Simulation summary

Compound  Symmetry  Case  Theory  Remark  Result
one Co atom on free-standing graphene with a six-atom hole (one ring) whose 6 rim atoms are replaced by O  -  -  rev-vdW-DF2 on r²SCAN+rVV10 geometries  the same calculation in r2SCAN+rVV10 missed its lab check  E_sheet + E_free atom − E_sheet+atom at the most stable site 1.07 eV; ΔETS for atom permeation, referenced to the gas-phase atom -0.25 eV; energy at the most stable site relative to an adatom on the pristine sheet -0.29 eV; ΔETS for passing through the sheet (ref. adatom on pristine sheet) 0.53 eV
one Ta atom on a substrate-free 1H-MoSe₂ single layer with an isolated Se vacancy in the upper atomic plane of Se  -  -  rev-vdW-DF2 on r²SCAN+rVV10 geometries  the same calculation in r2SCAN+rVV10 missed its lab check  E_sheet + E_free atom − E_sheet+atom at the most stable site 6.34 eV; energy at the most stable site relative to an adatom on the pristine sheet -4.00 eV
Cu  Fm-3m  Cl-H pair (Cl on Cu's site and interstitial H), 108-site supercell, 3.11 Å apart, sharing 3 host neighbours, H beside 6 Cu  RPBE on rescaled r²SCAN geometries  not checked against measurements  binding energy (positive for attraction) 0.058 eV
one Al atom on free-standing monolayer h-BN with a single B vacancy, at 6% biaxial tension  -  -  r²SCAN+rVV10  this method missed its lab check  E_sheet + E_free atom − E_sheet+atom at the most stable site 12.11 eV; relative energy of the deepest site (zero: Al atom in its bulk) -8.38 eV; energy at the most stable site relative to an adatom on the pristine sheet -11.60 eV
single Ta atom on freestanding pristine monolayer 1H-MoS₂  -  -  r²SCAN+rVV10  this method missed its lab check; a lower state that displaces an atom of the sheet isn't counted  E_sheet + E_free atom − E_sheet+atom at the most stable site 3.36 eV; relative energy of the deepest site (zero: Ta atom in its bulk) 4.95 eV
one Ni atom on a freestanding ML h-BN membrane with a tetra-vacancy (N site and its three nearest-neighbour sites empty)  -  -  HSE06+rVV10 on r²SCAN+rVV10 geometries  the same calculation in r2SCAN+rVV10 missed its lab check  E_sheet + E_free atom − E_sheet+atom at the most stable site 6.25 eV; ΔETS for atom permeation, referenced to the gas-phase atom -6.20 eV; energy at the most stable site relative to an adatom on the pristine sheet -6.02 eV; ΔETS for passing through the sheet (ref. adatom on pristine sheet) -5.97 eV
one Ni atom on free-standing monolayer 1H-MoS2 with one S vacancy in the upper face, at 6% biaxial tension  -  -  RPBE on r²SCAN+rVV10 geometries  the same calculation in r2SCAN+rVV10 missed its lab check  E_sheet + E_free atom − E_sheet+atom at the most stable site 4.16 eV; ΔETS for atom permeation, referenced to the gas-phase atom -2.66 eV; energy at the most stable site relative to an adatom on the pristine sheet -1.30 eV; ΔETS for passing through the sheet (ref. adatom on pristine sheet) 0.20 eV
one Mo atom on free-standing monolayer 1H-MoSe2 with one Se vacancy in the upper face  -  -  HSE06+rVV10 on r²SCAN+rVV10 geometries  the same calculation in r2SCAN+rVV10 missed its lab check  E_sheet + E_free atom − E_sheet+atom at the most stable site 3.96 eV; energy at the most stable site relative to an adatom on the pristine sheet -2.95 eV
one Au atom on free-standing monolayer h-BN with a four-atom hole (one N and its three neighbours)  -  -  rev-vdW-DF2 on r²SCAN+rVV10 geometries  the same calculation in r2SCAN+rVV10 missed its lab check  E_sheet + E_free atom − E_sheet+atom at the most stable site 3.86 eV; energy at the most stable site relative to an adatom on the pristine sheet -3.49 eV
single V atom on freestanding monolayer 1H-MoS₂ with one Mo and its six coordinating S atoms removed  -  -  HSE06+rVV10 on r²SCAN+rVV10 geometries  the same calculation in r2SCAN+rVV10 missed its lab check; the empty opening is metastable; a lower state that displaces an atom of the sheet isn't counted  E_sheet + E_free atom − E_sheet+atom at the most stable site 5.96 eV; energy at the most stable site relative to an adatom on the pristine sheet -3.95 eV
single K atom on free-standing monolayer 1H-WS₂ with a V_WS6 vacancy complex (one W and its six S neighbours missing)  -  -  RPBE on r²SCAN+rVV10 geometries  the same calculation in r2SCAN+rVV10 missed its lab check; the empty opening is metastable  E_sheet + E_free atom − E_sheet+atom at the most stable site 2.96 eV; ΔETS for atom permeation, referenced to the gas-phase atom -1.42 eV; energy at the most stable site relative to an adatom on the pristine sheet -2.21 eV; ΔETS for passing through the sheet (ref. adatom on pristine sheet) -0.68 eV
single Sb atom on unsupported graphene with one V_C point defect  -  -  HSE06+rVV10 on r²SCAN+rVV10 geometries  the same calculation in r2SCAN+rVV10 missed its lab check  E_sheet + E_free atom − E_sheet+atom at the most stable site 5.39 eV; ΔETS for atom permeation, referenced to the gas-phase atom 0.19 eV; energy at the most stable site relative to an adatom on the pristine sheet -5.20 eV; ΔETS for passing through the sheet (ref. adatom on pristine sheet) 0.38 eV